Compound & Space group & System & Method & Result \\
\hline
tetragonal tungsten hemiboride & I4/mcm & (101) facet, 3.6 Å film & PBE & mean distance to the nearest neighbour 2.173 Å; distance between the film's outermost nuclei 2.119 Å; shortest distance between two atoms 1.951 Å \\
tetragonal W₄Mo₃ & I4/mmm & (110) facet, 6.7 Å film & r2SCAN & mean distance to the nearest neighbour 2.671 Å; distance between the film's outermost nuclei 4.367 Å; shortest distance between two atoms 2.655 Å \\
ordered HfSe₁.₅S₀.₅ & - & two-dimensional crystal & PBEsol & mean distance to the nearest neighbour 2.605 Å; height between the outermost atoms 3.189 Å; lattice constant a 7.361 Å; mean distance from Se to its 3 nearest neighbours 2.657 Å; mean distance from S to its 3 nearest neighbours 2.538 Å \\
tetragonal HfSiO & P4/nmm & (100) facet, 4.9 Å film & PBEsol & mean distance to the nearest neighbour 2.202 Å; distance between the film's outermost nuclei 3.710 Å; shortest distance between two atoms 2.006 Å \\
orthorhombic PtCo₂Si₆ & Immm & (001) facet, 22.8 Å film & PBEsol & mean distance to the nearest neighbour 2.309 Å; distance between the film's outermost nuclei 20.97 Å; shortest distance between two atoms 2.242 Å \\
rock-salt lutetium monosulfide & Fm3̄m & (001) facet, 15.9 Å film & PBEsol & mean distance to the nearest neighbour 2.589 Å; distance between the film's outermost nuclei 13.64 Å; shortest distance between two atoms 2.493 Å \\
tetragonal WNi & P4/mmm & (110) facet, 11.3 Å film & PBEsol & mean distance to the nearest neighbour 2.552 Å; distance between the film's outermost nuclei 9.246 Å; shortest distance between two atoms 2.478 Å \\
tetragonal B₂Te₅ & I4/m & (100) facet, 11.5 Å film & r2SCAN & mean distance to the nearest neighbour 2.359 Å; distance between the film's outermost nuclei 10.15 Å; shortest distance between two atoms 2.247 Å \\